dielectric-dependent range-separated hybrid r2SCAN gives Ta_W defect in a free-standing 2H-WS<sub>2</sub> monolayer (remark: a charge is only barely stable) a preferred charge state when the Fermi level lies at the middle of the band gap of -1 e, a q<sub>max</sub> (stable charge states) of 1 e and a lowest thermodynamically stable charge state of -1 e. r2SCAN+rVV10 gives the band of the antisymmetric deformation of SiH3 bonded to Si (mixed with the antisymmetric deformation of SiH3 bonded to Ge; 2 modes per cell) at the reacting site after the step Si2H6(g) → SiH3* + SiH3* (at the two atoms of one dimer (bare Si and bare Ge)) on otherwise H-covered Si(001)-2×1 (2.4 nm² cell) (remark: the product may have lower forms) an intensity-weighted band center in the harmonic approximation of 934 cm^-1 and a harmonic wavenumber with deuterium substituted for hydrogen of 669 cm^-1. HSE06 on r2SCAN geometries predicts that Co diffusing by the vacancy mechanism in hexagonal MoC [P-6m2, No. 187] (on Mo's site, paired with a vacancy of Mo) (remark: a hybrid on so coarse a k-mesh is unreliable in a metal) has a Co magnetic moment at the saddle point of 1.76 Bohr magnetons. DFT-r2SCAN gives a B<sub>i</sub> center in cubic RhAl [Pm-3m, No. 221] (most stable site, B next to 2 Rh and 4 Al) (remark: rough, from a coarse k-mesh) a relaxation volume of 14.0 Å³. scalar-relativistic Hartree-Fock predicts that a single gas-phase pair of neutral S and Cr atoms (lowest electronic state found, head-on collision, by centre-of-mass energy) (remark: not checked against measurements) has a minimum approach distance at an energy of 1 eV of 1.813 Å, a minimum approach distance at an energy of 3 eV of 1.686 Å, a minimum approach distance at an energy of 10 eV of 1.469 Å, a minimum approach distance at an energy of 30 eV of 1.202 Å, a minimum approach distance at an energy of 100 eV of 0.919 Å and a minimum approach distance at an energy of 300 eV of 0.697 Å. PBE0-D3(BJ)/SMD//B3LYP-D4 with 12 explicit outer waters gives the aqueous equilibrium [Ga(H2O)6]³⁺ + C3H5O3⁻ ⇌ [Ga(C3H5O3)(H2O)4]²⁺ + 2 H2O (ligand, in any protonation state: L-lactate) (remark: the same calculation in ωB97M-V/SMD missed its lab check; the method's mean absolute error on like measurements is 2.2 log units) a log stability constant (log₁₀ K) at 25 °C of 8.1. ωB97M(2)//PBE0-D3(BJ) predicts that the gas-phase reaction BMe2(OSiH3) → BMe(OSiH3) + Me (remark: not checked against measurements) has a BDE at 298 K of 432.6 kJ/mol. r2SCAN+rVV10 gives dicarbonyl(methylcyclopentadienyl)(nitrosyl)molybdenum adsorbed on a full inhibitor layer of acetic acid (bound by AcOH → C2H3O2* + ½ H2; 7.4 per nm²) on bare (110) face of tungsten (1.48 nm² cell) a closest H···H contact between the adsorbed molecule and the inhibitor layer of 2.23 Å, a height of the precursor Mo atom above the topmost heavy atom of the undisturbed layer of 3.8 Å and a sum of the Bader net atomic charges over the adsorbed molecule of -0.05 e. PBE0-D3(BJ)//ωB97X-D3(BJ) predicts that the SiHI<sub>2</sub>⁺ + F + 2e⁻ channel in electron ionization of gaseous SiHFI<sub>2</sub> (remark: not checked against measurements) has a reaction threshold energy from thermochemistry at 0 K of 13.49 eV. ωB97M-V/SMD//B3LYP-D4 predicts that the aqueous cleavage of the Ge-H bond of Ge(GeH3)2F-H (a cluster model of germanium) by F⁻ (3 further explicit waters, etchant at 1 mol/L, associative path) (remark: this method missed its lab check; a structure keeps a stray imaginary mode) has a relative electronic energy of the product complex (separated reactants set to zero) of -42.5 kJ/mol. r2SCAN+rVV10 gives a (100)-cut slab of B1-AlN (Fm-3m) with 8 cationic layers and vacuum on both sides (bare) (remark: not checked against measurements) a surface energy (mean of both faces) of 1.81 J/m², a ΔE vs. bulk WZ (P63mc) of 518.9 meV per cation, an energy of the crystal that it was cut from relative to the bulk wurtzite (P63mc) phase of 289.1 meV per cation and an absolute electrostatic potential energy difference between the vacuum regions on either side of the slab of 0.00 eV. rev-vdW-DF2//r2SCAN+rVV10 gives the reaction O-[C4H12NSi]* + HfCpCl3 → O-Hf(C5H5)Cl2* + [C4H12NSi]Cl (HfCpCl3 = trichloro(cyclopentadienyl)hafnium) at a full inhibitor layer of bis(dimethylamino)dimethylsilane (bound by SiMe2(NMe2)2 + H* → SiC4H12N* + C2H7N; 2.1 per nm²), less one molecule per cell, on amorphous SiO2 with 4.1 OH per nm² (1.45 nm² cell) (remark: not checked against measurements; one patch of a glass that a learned potential made; the reference layer relaxed to a lower form; the slab has a lower form) a transition-state energy relative to the separated reactants of 1.13 eV, a ΔE‡ (from the adsorbed state) of 1.79 eV, a reaction energy from the separated reactants to the adsorbed products of 0.13 eV and a net reaction energy with reactants and products at infinite separation of 0.33 eV. optB88-vdW//r2SCAN+rVV10 predicts that the reaction MoCl5 → MoCl4* + Cl* at a full inhibitor layer of pivalic acid (bound by tBuCOOH → C5H9O2* + ½ H2; 3.9 per nm²), less one molecule per cell, on clean TiN(100) (1.78 nm² cell) (remark: not checked against measurements) has a transition-state energy relative to the separated reactants of -0.96 eV and a ΔE<sub>TS</sub> = E<sub>TS</sub>(with inhibitor) − E<sub>TS</sub>(without inhibitor), best site on each surface of 4.11 eV. DFT-r2SCAN predicts that sigma-5 (210)[001] symmetric tilt grain boundary in fcc Rh with Mo impurity (one solute atom per 0.81 nm²) (remark: only its sign was checked against measurements; the host has moments that may be an artifact) has a change in Griffith work of interfacial separation per solute atom (Rice-Wang, negative if embrittling), solute at the energetically preferred site on either fracture surface of -0.15 eV and a change in work of separation per unit area (solute at its most stable site on either fracture surface) of -0.03 J/m². ωB97X-D3(BJ) gives gaseous AlF3(NHMe2) (name: (dimethylamine)trifluoroaluminium) a zero point energy (ZPE) of 2.852 eV. RPBE gives a Sc<sub>i</sub> center in orthorhombic ScSi [Cmcm, No. 63] (remark: the same calculation in r2SCAN missed its lab check on diffusion in compounds) an activation energy for migration along [100] of 0.71 eV, a sum of defect formation energy and migration barrier along a, stoichiometric crystal at 300 °C of 6.29 eV, a migration energy along the b axis of 1.51 eV, an activation energy for diffusion along b (formation + migration), stoichiometric crystal at 300 °C of 7.09 eV, a migration barrier along c of 0.77 eV and a c-axis diffusion activation energy Q, E<sub>f</sub> + E<sub>m</sub>, stoichiometric composition at 300 °C of 6.35 eV.